{"formula": "La2AgGa3", "sg": "P3m1", "xc": "r2SCAN meta-GGA", "remark": "doubtful", "phonon-limited basal-plane resistivity at 300 K [μΩ-cm]": 69.09, "c-axis electron-phonon resistivity at 300 K [μΩ-cm]": 163.7, "e-ph coupling constant": 0.207, "300 K electron mean free path [nm]": 11.49}
{"formula": "Hf4NiSi", "sg": "I422", "xc": "r2SCAN meta-GGA", "phonon-limited basal-plane resistivity at 300 K [μΩ-cm]": 139.2, "c-axis electron-phonon resistivity at 300 K [μΩ-cm]": 69.84, "e-ph coupling constant": 0.858, "300 K electron mean free path [nm]": 1.720}
{"formula": "Sc4SbS4", "sg": "I4/m", "case": "lattice parameters set to Sc4AsS4 values", "xc": "r2SCAN meta-GGA", "phonon-limited basal-plane resistivity at 300 K [μΩ-cm]": 39.31, "c-axis electron-phonon resistivity at 300 K [μΩ-cm]": 28.36, "e-ph coupling constant": 0.236, "300 K electron mean free path [nm]": 9.152}
{"formula": "ZrMoSi", "sg": "P-62m", "xc": "DFT (PBEsol)", "remark": "doubtful", "phonon-limited basal-plane resistivity at 300 K [μΩ-cm]": 179.6, "c-axis electron-phonon resistivity at 300 K [μΩ-cm]": 74.03, "e-ph coupling constant": 0.856, "300 K electron mean free path [nm]": 1.409}
{"formula": "Sc3S2", "sg": "R-3m", "case": "+2.4% strain along the [0001] axis, no transverse cell relaxation", "xc": "DFT (PBEsol)", "phonon-limited basal-plane resistivity at 300 K [μΩ-cm]": 108.0, "c-axis electron-phonon resistivity at 300 K [μΩ-cm]": 70.65, "e-ph coupling constant": 0.431, "300 K electron mean free path [nm]": 2.442}
{"formula": "Sr2PtAu", "sg": "P4/mmm", "xc": "r2SCAN meta-GGA", "phonon-limited basal-plane resistivity at 300 K [μΩ-cm]": 13.29, "c-axis electron-phonon resistivity at 300 K [μΩ-cm]": 14.46, "e-ph coupling constant": 0.274, "300 K electron mean free path [nm]": 12.69}
{"formula": "Sc3Cu4Si2", "sg": "P-62m", "xc": "r2SCAN meta-GGA", "phonon-limited basal-plane resistivity at 300 K [μΩ-cm]": 26.58, "c-axis electron-phonon resistivity at 300 K [μΩ-cm]": 14.35, "e-ph coupling constant": 0.283, "300 K electron mean free path [nm]": 7.338}
{"formula": "Pt3Ag", "sg": "I4/mmm", "xc": "r2SCAN meta-GGA", "phonon-limited basal-plane resistivity at 300 K [μΩ-cm]": 20.18, "c-axis electron-phonon resistivity at 300 K [μΩ-cm]": 31.07, "e-ph coupling constant": 0.627, "300 K electron mean free path [nm]": 5.700}
{"formula": "TiTa2Si2", "sg": "P4/mbm", "xc": "r2SCAN meta-GGA", "phonon-limited basal-plane resistivity at 300 K [μΩ-cm]": 29.54, "c-axis electron-phonon resistivity at 300 K [μΩ-cm]": 20.80, "e-ph coupling constant": 0.177, "300 K electron mean free path [nm]": 13.04}
{"formula": "SrRh2SiAs", "sg": "I4mm", "xc": "r2SCAN meta-GGA", "phonon-limited basal-plane resistivity at 300 K [μΩ-cm]": 54.16, "c-axis electron-phonon resistivity at 300 K [μΩ-cm]": 42.35, "e-ph coupling constant": 0.483, "300 K electron mean free path [nm]": 4.230}
{"formula": "TaNbGe", "sg": "I4mm", "xc": "r2SCAN meta-GGA", "phonon-limited basal-plane resistivity at 300 K [μΩ-cm]": 29.66, "c-axis electron-phonon resistivity at 300 K [μΩ-cm]": 17.45, "e-ph coupling constant": 0.431, "300 K electron mean free path [nm]": 5.987}
{"formula": "ZrPS", "sg": "P4/nmm", "xc": "r2SCAN meta-GGA", "phonon-limited basal-plane resistivity at 300 K [μΩ-cm]": 27.58, "c-axis electron-phonon resistivity at 300 K [μΩ-cm]": 215.8, "e-ph coupling constant": 0.671, "300 K electron mean free path [nm]": 4.036}
{"formula": "TiNbCN", "sg": "P-3m1", "case": "lattice parameters set to TiMoCN values", "xc": "r2SCAN meta-GGA", "phonon-limited basal-plane resistivity at 300 K [μΩ-cm]": 44.49, "c-axis electron-phonon resistivity at 300 K [μΩ-cm]": 52.27, "e-ph coupling constant": 0.390, "300 K electron mean free path [nm]": 5.230}
{"formula": "Ag2Pd3Zn", "sg": "P4/mmm", "xc": "r2SCAN meta-GGA", "phonon-limited basal-plane resistivity at 300 K [μΩ-cm]": 2.583, "c-axis electron-phonon resistivity at 300 K [μΩ-cm]": 3.056, "e-ph coupling constant": 0.110, "300 K electron mean free path [nm]": 47.02}
{"formula": "V5MoSi2", "sg": "P-4m2", "xc": "DFT (PBEsol)", "remark": "doubtful", "phonon-limited basal-plane resistivity at 300 K [μΩ-cm]": 145.8, "c-axis electron-phonon resistivity at 300 K [μΩ-cm]": 192.8, "e-ph coupling constant": 1.296, "300 K electron mean free path [nm]": 0.960}
{"formula": "Mg2HfZn6", "sg": "P6/mmm", "xc": "r2SCAN meta-GGA", "phonon-limited basal-plane resistivity at 300 K [μΩ-cm]": 33.13, "c-axis electron-phonon resistivity at 300 K [μΩ-cm]": 20.62, "e-ph coupling constant": 0.820, "300 K electron mean free path [nm]": 4.189}